First-principles data

Crystal & Symmetry & Case & Theory & Remark & Result \\
\hline
Mo$_{4}$S$_{5}$Se$_{2}$Te & - & point defect Te$_{Se}^{×}$ (site 2 of 2) in a sheet, 36-atom cell & hybrid DFT (HSE06) & doubtful & CBM depth below vacuum 3.55 eV \\
TiAlPt10P2 & I4/mmm & - & hybrid DFT (HSE06) & doubtful: it includes the strain energy of another functional's geometry & formation energy per atom -0.82 eV atom⁻¹ \\
LaTaGe (lanthanum tantalum germanide) & P4/nmm, tetragonal & (100) surface plane, 6.1 Å film & DFT (r2SCAN) & - & average distance from each atom to its closest neighbor 2.844 Å; slab thickness between the outermost nuclei 4.526 Å; smallest interatomic separation 2.704 Å \\
TaNb$_{7}$O$_{12}$ (tantalum niobium oxide) & R3, rhombohedral & - & hybrid DFT (HSE06) & - & ρ 6.295 g/cm³; average distance from each atom to its closest neighbor 2.013 Å; a 8.039 Å; c lattice constant 14.47 Å; average distance d$_{avg}$ from Nb to the 5 nearest atoms 2.127 Å; average distance d$_{avg}$ from Ta to the 5 nearest atoms 1.983 Å \\
intermetallic Ta$_{3}$IrRu$_{3}$Al & I4mm, tetragonal & - & DFT-PBEsol & - & mean atomic volume 15.0 Å3/atom \\
intermetallic CoPt & R3m, rhombohedral & (11-20) surface plane, 5.3 Å film & DFT (r2SCAN) & - & workfunction 4.91 eV \\
CrHfCN & P4/mmm & F substituting for C, 1 in 8 & DFT-PBEsol & - & energy of substitution -2.97 eV \\
intermetallic BaTiPt & P4/nmm, tetragonal & - & PET-MAD-S 1.6 (machine-learned potential) & without LO-TO splitting & highest phonon wavenumber at q = 0 (without LO–TO splitting) 264 cm^-1 \\
TlI$_{3}$ (thallium iodide) & Pnma, orthorhombic & (001) surface plane, 9.6 Å film & WC & doubtful: it includes the strain energy of another functional's geometry & surface energy per unit area 0.10 J/m² \\
GeSi$_{11}$ & P31m, trigonal & point defect Ge$_{Si}^{×}$ (site 4 of 5), 36-atom cell, Si-rich & DFT-PBEsol & - & formation energy E$_{f}$ -0.12 eV \\
Fe2CoAl4 & I4/mmm & neutral Fe vacancy, 28-atom cell & DFT-PBEsol & doubtful: the average over energy may be far from the value at the Fermi level itself, and can even change the other way & mean density of states in a window of roughly ±0.4 eV centred on E$_{F}$ 0.782 states/eV per atom \\
intermetallic TiIn$_{3}$ & I4/mmm, tetragonal & (100) surface plane, 8.3 Å film & hybrid DFT (HSE06) & - & workfunction 4.30 eV \\
Ni4Cu3Zn & I4/mmm & Al substituting for Zn, 1 in 4 & DFT (r2SCAN) & - & mean density of states in a window of roughly ±0.4 eV centred on E$_{F}$ 1.079 states/eV per atom \\
Li$_{3}$AgCd$_{2}$Ge$_{2}$Se$_{6}$Te$_{2}$ & P1, triclinic & - & PET-OMat-S (machine-learned potential) & - & transverse sound velocity v$_{t}$ of the polycrystalline aggregate 1.739 km s⁻¹; Debye temperature from elastic wave velocities 192.4 K \\
YbF$_{3}$ (ytterbium fluoride) & - & film with its surfaces parallel to the (010) planes, about 10 Å thick & hybrid DFT (HSE06) & 4f levels left out & calculated minimum direct band gap 9.132 eV \\
Pt4In & C2/c & Zn substituting for In, 1 in 6 & hybrid DFT (HSE06) & - & mean density of states in a window of roughly ±0.4 eV centred on E$_{F}$ 0.460 states/eV per atom \\
LaOH & F-43m & (110) surface, 11.9 Å film & SevenNet-l3i5 (machine-learned potential) & - & surface energy per unit area 0.72 J/m² \\
Ca$_{3}$RhFeO$_{6}$ (calcium rhodium iron oxide) & R-3c, rhombohedral & - & DFT-PBEsol & - & calculated largest gap near E$_{F}$ 0.355 eV; calculated HOMO-LUMO energy gap ΔE$_{HL}$ 0.355 eV \\
ZnV2O4 & I41/amd & Cd substituting for Zn, 1 in 4 & DFT (r2SCAN) & not the ground state & energy of substitution 1.01 eV \\
InGaB$_{2}$As$_{4}$ & P1, triclinic & - & hybrid DFT (HSE06) & - & calculated largest gap near E$_{F}$ 0.833 eV; calculated HOMO-LUMO energy gap ΔE$_{HL}$ 0.833 eV \\
intermetallic V$_{5}$Mo$_{7}$ & C2/m, monoclinic & (100) surface plane, 19.4 Å film & HSE12s & - & calculated electronic band gap 0.00 eV \\
Y2RuIn3 & P63/mmc & (10-10) surface, 5.0 Å film & r2SCAN+SOC & - & workfunction 3.36 eV \\
SrNi$_{2}$F$_{6}$ (strontium nickel fluoride) & P-31m, trigonal & point defect Pt$_{Ni}$, 1 in 6 & AM05+U & - & total magnetization of the cell 8 μ_B; highest spin moment of any atom 1.853 μ_B \\
intermetallic Zr$_{2}$RhCo & Cmcm, orthorhombic & - & MACE-MPA-0 (machine-learned potential) & - & formation energy per atom -0.51 eV atom⁻¹ \\